Calculated properties

ordered Ta₀.₇₅Nb₀.₂₅AsP in #1 / r2SCAN / density 8.567 g/cm³ / mean distance to the nearest neighbour 2.542 Å / lattice constant a 4.842 Å / lattice constant b 6.684 Å / lattice constant c 7.015 Å / mean distance from Nb to its 11 nearest neighbours 2.802 Å
SrO₄Br₂ in #68, in the SrO₄Cl₂ lattice / r2SCAN+D3(BJ) (remark: without LO-TO splitting) / highest zone-center phonon frequency 766 cm⁻¹
YZrNi4Ga2 in P-6m2 / LDA / density of states within about 0.2 eV of the Fermi level 0.661 states/eV per atom
Ba₂GaTaO₆ in #225 / MACE-MPA-0+D3(BJ) (machine-learned potential) / volume 13.3 Å³ per atom
ordered Hf₀.₅Ti₀.₅N in #141 / AM05 / volume 10.5 Å³ per atom
PbCdSn₂Se₄ in #10, +1.5% strain applied along the [100] axis / HSE06 / volume 26.8 Å³ per atom
W₂N (ditungsten nitride) in #59 / HSE06 / formation energy -0.12 eV per atom [experiment: W2N (Fm-3m): formation enthalpy -17 kcal/mol (298 K)]
V8SiGe3 in P422, on the lattice of Mo8SiGe3 / PBEsol / lowest optical phonon at the zone centre (negative if imaginary) 61.69 cm⁻¹
CaGa₂As₂O₇ in #155 / TASK (remark: doubtful) / hole mass (harmonic mean over directions) 3.541 m_e
GeBi₂Se₄ in #166, under 1.5 GPa pressure / LDA (remark: without LO-TO splitting) / highest zone-center phonon frequency 190 cm⁻¹
TaWCSe₂ in #156 / r2SCAN+D3(BJ) / formation energy -0.57 eV per atom
CsAuZrF₆ in #5, in the CsInZrF₆ lattice / r2SCAN (remark: without LO-TO splitting) / highest zone-center phonon frequency 572 cm⁻¹
Hf₂Ti₂Al₃ in #191 / PBEsol / lowest optical phonon at the zone centre (negative if imaginary) 101.6 cm⁻¹ / resistivity from phonons at 300 K (in the basal plane) 43.66 μΩ cm / resistivity from phonons at 300 K (along c) 14.96 μΩ cm / electron-phonon coupling constant λ 0.255 / electrons' mean free path at 300 K 7.723 nm
BaMgAl in #139 / HSE06 (remark: without LO-TO splitting) / highest zone-center phonon frequency 285 cm⁻¹
Ca₄TeO₃ in #221 / LAK (remark: doubtful: it includes the strain energy of another functional's geometry) / energy of mixing from CaO and CaTe in the Fm-3m structure 742.8 meV/atom
AgCu₅ in #123, under 20 GPa pressure / EAM (force field) / lowest optical phonon at the zone centre (negative if imaginary) 102.2 cm⁻¹
AgGaSeTe in #9 / r2SCAN / formation energy -0.43 eV per atom
Ba2RuN2 in I4/mmm / PBEsol+DMFT / largest lasting moment of a d shell in the paramagnet 0.000 μB / largest instantaneous moment of a d shell 1.332 μB
Ta2WIr in Fm-3m / PBEsol / density of states within about 0.2 eV of the Fermi level 0.692 states/eV per atom / mean Fermi velocity 4.624 10⁵ m/s / shear modulus (Hill average) 115.5 GPa / Young's modulus (Hill average) 304.5 GPa / elastic constant C11 414.8 GPa / elastic constant C12 212.5 GPa
Sc₂Se₃ (scandium(III) selenide) in #12 / LDA / formation energy -1.68 eV per atom
GeInSbSe in #156 / rev-vdW-DF2 (remark: without LO-TO splitting) / highest zone-center phonon frequency 243 cm⁻¹
Ga₂AlBP₄ in #38, -3% strain applied along the [010] axis / HLE16 / mean electronic relative permittivity 8.335 / long-wavelength refractive index (mean over directions) 2.887
CaFe2O4-type strontium indate / PBEsol (remark: without LO-TO splitting) / highest zone-center phonon frequency 587 cm⁻¹
ZrMo2O8 in C2/c / PBEsol / lowest optical phonon at the zone centre (negative if imaginary) 63.79 cm⁻¹ / mean electronic relative permittivity 4.961 / long-wavelength refractive index (mean over directions) 2.227
CsLiCd₃O₄ in #8 / r2SCAN / volume 16.0 Å³ per atom
PbTiF₆ in #225, -3% strain applied along the [001] axis / r2SCAN / volume 19.7 Å³ per atom
MgIr2Ga in P4/mmm / HSE06 (remark: doubtful) / mean Fermi velocity 11.41 10⁵ m/s
YScGa₂ in #38 / MS-B86bl / formation energy -0.68 eV per atom
ordered ZnS₀.₅Se₀.₅ in #160, ε_biax = -1% in the (0001) plane / r2SCAN / strain normal to the (0001) plane 0.634 %
NiAgAl in #63 / r2SCAN (remark: doubtful: it relaxed to a cell whose proportions differ from the given one's by over 8%) / formation energy -0.26 eV per atom
BGaAl3As5 in Imm2 / r2SCAN / hole mass (harmonic mean over directions) 0.236 m_e
InAl₂ in #166 / MACE-MPA-0 (machine-learned potential) / volume 23.7 Å³ per atom